VIn7Se8 (Pm) (middle pair) was studied in r2SCAN+D3(BJ), where its d_min(V–V) equals 4.006 Å.